Computed values

We ran r2SCAN+U on a neutral vanadium vacancy in Ca(VO)₂(PO₄)₂ in Fdd2, No. 43 (V-rich) and found that its formation energy is 9.33 eV.
When a neutral oxygen vacancy in Li₄MnW₃O₁₂ in P1, No. 1 (O-rich) is calculated with r2SCAN+U, the formation energy is 2.93 eV.
We ran r2SCAN meta-GGA on a neutral potassium vacancy in K₇Au₃O₂ in I4/mmm, No. 139 (K-rich) and found that its formation energy is 1.86 eV.
We ran r2SCAN meta-GGA on a neutral C vacancy in monoclinic Nb6C5 in C2/m (C-rich) and found that its formation energy is 1.21 eV.
We ran r2SCAN meta-GGA on a neutral Pd vacancy in La4PdSi3 in Pmm2 (Pd-rich) and found that its formation energy is 1.99 eV.
We ran r2SCAN+rVV10 on a neutral cadmium vacancy in CdSiP₂ in I-42d, No. 122 (Cd-rich) and found that its formation energy is 3.18 eV.
We ran r2SCAN meta-GGA on a neutral gallium vacancy in ordered V₂Ga₀.₅Al₀.₅N in P-6m2, No. 187 (Ga-rich) and found that its formation energy is 1.87 eV.
When a neutral N vacancy in wurtsalt ZnZrN2 in P3m1 (N-rich) is calculated with r2SCAN meta-GGA, the formation energy is 3.27 eV.
When a neutral nitrogen vacancy in Zr₈C₂N in C2/m, No. 12 (N-rich) is calculated with r2SCAN meta-GGA, the formation energy is 4.25 eV.
When a neutral silicon vacancy in BaSiO₃ in C2/c, No. 15 (Si-rich) is calculated with r2SCAN meta-GGA, the formation energy is 11.52 eV.
When a neutral oxygen vacancy in BaScO₃ in Pm-3m, No. 221 (O-rich) is calculated with r2SCAN meta-GGA, the formation energy is -0.53 eV.
When a neutral Mn vacancy in Mn4OF6 in P42/nmc (Mn-rich) is calculated with r2SCAN+U, the formation energy is 4.54 eV.
When a neutral carbon vacancy in Hf₂Ti₃C₄ in C2/m, No. 12 (C-rich) is calculated with r2SCAN meta-GGA, the formation energy is 2.03 eV.
We ran r2SCAN meta-GGA on a neutral oxygen vacancy in pyrochlore Gd₂Sn₂O₇ (O-rich) and found that its formation energy is 4.38 eV.
When a neutral oxygen vacancy in Ca₂RhIrO₆ in C2/m, No. 12 (O-rich) is calculated with r2SCAN meta-GGA, the formation energy is 3.36 eV.
When a neutral silver vacancy in AgCuSe₂ in C2/m, No. 12 (Ag-rich) is calculated with r2SCAN meta-GGA, the formation energy is 0.80 eV.
We ran r2SCAN+rVV10 on a neutral Ag vacancy in Ag2HgGeS4 in Pc (Ag-rich) and found that its formation energy is 0.83 eV.
We ran r2SCAN meta-GGA on a neutral oxygen vacancy in GaRuO₄ in P2/c, No. 13 (O-rich) and found that its formation energy is 3.02 eV.
When a neutral oxygen vacancy in LaAuO₃ in Pbcm, No. 57 (O-rich) is calculated with r2SCAN meta-GGA, the formation energy is 2.16 eV.
When a neutral O vacancy in ZrV2O7 in Pa-3 (O-rich) is calculated with r2SCAN meta-GGA, the formation energy is 4.94 eV.
We ran r2SCAN+U on a neutral oxygen vacancy in Ni₃V₂O₈ in Cmce, No. 64 (O-rich) and found that its formation energy is 4.98 eV.
We ran r2SCAN meta-GGA on a neutral oxygen vacancy in CrIrO₄ in Cmmm, No. 65 (O-rich) and found that its formation energy is 3.73 eV.
We ran r2SCAN+rVV10 on a neutral selenium vacancy in RbDyCdSe₃ in Cmcm, No. 63 (Se-rich) and found that its formation energy is 2.79 eV.
When a neutral aluminum vacancy in brownmillerite Ca₂FeAlO₅ (Al-rich) is calculated with r2SCAN meta-GGA, the formation energy is 8.65 eV.